Simulation summary

Task: estimate the r2SCAN result for a film, in (100) orientation, of BaPt4Si4 (film thickness ~13 Å, plane indexed on the ordered lattice, Cu replacing the outermost Pt atoms).
Answer: average DOS within approximately ±0.2 eV of the Fermi level 0.250 states/eV per atom

Task: estimate the HSE06 result for Ti2VC2 [C2/m].
Answer: average DOS within approximately ±0.2 eV of the Fermi level 0.394 states/eV per atom

Q: What does rev-vdW-DF2 give for the (110) surface of Ti2GeSi3 [Pmm2] (9.0 Å film) (remark: doubtful)?
A: The average DOS within approximately ±0.2 eV of the Fermi level is 0.660 states/eV per atom.

Task: estimate the r2SCAN result for a (1 0 0)-oriented MnFeHfSi2 surface [I-4m2] (5.5-Å-thick slab).
Answer: average DOS within approximately ±0.2 eV of the Fermi level 0.638 states/eV per atom, spin polarization near E_F 6.29 % and maximum local spin moment 3.410 μB

Q: What does HSE06 give for the (0001) surface of Ta4Mo3 [R-3m] (19.6 Å film)?
A: The average DOS within approximately ±0.2 eV of the Fermi level is 0.630 states/eV per atom.

Task: estimate the r2SCAN+D3(BJ) result for an ultrathin sheet of TaSn2S2Se4 [C2/m] (1L nanosheet).
Answer: average DOS within approximately ±0.2 eV of the Fermi level 0.167 states/eV per atom

Q: What does HSE06+D3(BJ) give for an ultrathin sheet of HfSbSe4 [C2/m] (1L nanosheet)?
A: The average DOS within approximately ±0.2 eV of the Fermi level is 0.302 states/eV per atom.

Q: What does MS-B86bl give for the (010) surface of Au4Al [Cmmm] (9.7 Å film)?
A: The average DOS within approximately ±0.2 eV of the Fermi level is 0.324 states/eV per atom.

Q: What does PBEsol give for the (11-20) surface of Ba2Rh [P-3m1] (8.8 Å film) (remark: doubtful)?
A: The average DOS within approximately ±0.2 eV of the Fermi level is 0.916 states/eV per atom.

Task: estimate the TASK result for a (1 0 0)-oriented PtNi2Ga surface [I-4m2] (3.7-Å-thick slab).
Answer: average DOS within approximately ±0.2 eV of the Fermi level 1.094 states/eV per atom

Q: What does PBEsol give for a (001) film of Pt2SnBi (about 15 Å thick ({10-10} on the underlying hexagonal axes), with P for the outermost Bi) (remark: doubtful)?
A: The average DOS within approximately ±0.2 eV of the Fermi level is 0.578 states/eV per atom.

Q: What does HSE06 give for a (0 0 1)-oriented SrLaCo surface [Cmcm] (5.9-Å-thick slab)?
A: The average DOS within approximately ±0.2 eV of the Fermi level is 0.830 states/eV per atom.

Q: What does PBEsol give for the (110) surface of TiRuCoAl [F-43m] (10.4 Å film)?
A: The average DOS within approximately ±0.2 eV of the Fermi level is 0.560 states/eV per atom.

Q: What does HSE06 give for a (1 0 0)-oriented CaAu2GaAl surface [I-4m2] (6.2-Å-thick slab)?
A: The average DOS within approximately ±0.2 eV of the Fermi level is 0.360 states/eV per atom.

Q: What does r2SCAN give for the (11-20) surface of Ti2VMoC4 [R3m] (7.5 Å film)?
A: The average DOS within approximately ±0.2 eV of the Fermi level is 0.391 states/eV per atom.

Task: estimate the BEEF-vdW result for a (1 1 0)-oriented molybdenum phosphide surface [I4_1md] (6.8-Å-thick slab).
Answer: average DOS within approximately ±0.2 eV of the Fermi level 0.857 states/eV per atom

Q: What does HSE06+D3(BJ) give for an ultrathin sheet of Hf2TaSe6 [R-3] (4-layer stack)?
A: The average DOS within approximately ±0.2 eV of the Fermi level is 0.341 states/eV per atom.

Task: estimate the rMS-RPBEl result for MgLaIr2Ge2 [P-3m1].
Answer: average DOS within approximately ±0.2 eV of the Fermi level 0.653 states/eV per atom

Q: What does r2SCAN give for a film, in (11-20) orientation, of CaCu2Al (thickness of about 10 Å, with substitution of the outermost Al by Si)?
A: The average DOS within approximately ±0.2 eV of the Fermi level is 0.416 states/eV per atom.

Q: What does HSE06 give for a (1 0 0)-oriented LaBi3 surface [I4/mmm] (11.8-Å-thick slab)?
A: The average DOS within approximately ±0.2 eV of the Fermi level is 0.448 states/eV per atom.

Q: What does PBEsol give for a film, in (11-20) orientation, of MgSc2Au4In (t_film ≈ 12 Å, surface ∥ parent {110}_cubic)?
A: The average DOS within approximately ±0.2 eV of the Fermi level is 0.537 states/eV per atom.

Task: estimate the r2SCAN+rVV10 result for the (110) surface of Sc5Co4Pd [P4/mmm] (4.3 Å film).
Answer: average DOS within approximately ±0.2 eV of the Fermi level 1.017 states/eV per atom

Task: estimate the r2SCAN result for a (10-10)-oriented La3RhPt2Sn3 surface [P-62m] (13.1-Å-thick slab).
Answer: average DOS within approximately ±0.2 eV of the Fermi level 0.421 states/eV per atom

Q: What does rVV10 give for an ultrathin sheet of zirconium monochloride [P-3m1] (2-layer stack)?
A: The average DOS within approximately ±0.2 eV of the Fermi level is 0.569 states/eV per atom.

Task: estimate the PBEsol result for a (0 0 1)-oriented Cu3Nb2O8 surface [P-1] (11.5-Å-thick slab) (remark: not the ground state).
Answer: average DOS within approximately ±0.2 eV of the Fermi level 0.191 states/eV per atom, spin polarization near E_F 38.01 % and maximum local spin moment 0.574 μB

Task: estimate the r2SCAN+SOC result for CaZn2Bi2 [P-3m1].
Answer: average DOS within approximately ±0.2 eV of the Fermi level 0.076 states/eV per atom

Task: estimate the r2SCAN+SOC result for the (010) surface of ScCuGa2 [Cmcm] (9.6 Å film).
Answer: average DOS within approximately ±0.2 eV of the Fermi level 0.473 states/eV per atom

Q: What does r2SCAN give for Ta5W4 [I4/mmm]?
A: The average DOS within approximately ±0.2 eV of the Fermi level is 0.749 states/eV per atom.

Q: What does WC give for the (110) surface of Ca4Ga2N [I41/amd] (8.4 Å film)?
A: The average DOS within approximately ±0.2 eV of the Fermi level is 0.422 states/eV per atom.

Q: What does PBEsol give for the (100) surface of CaCo2B2N [I4/mmm] (6.9 Å film)?
A: The average DOS within approximately ±0.2 eV of the Fermi level is 0.607 states/eV per atom and the maximum local spin moment is 0.229 μB.

Task: estimate the PBEsol result for a (0 1 0)-oriented In4Bi surface [C2/m] (7.0-Å-thick slab).
Answer: average DOS within approximately ±0.2 eV of the Fermi level 0.466 states/eV per atom

Task: estimate the r2SCAN result for a (1 0 0)-oriented V10Mn surface [C2/m] (20.6-Å-thick slab).
Answer: average DOS within approximately ±0.2 eV of the Fermi level 1.369 states/eV per atom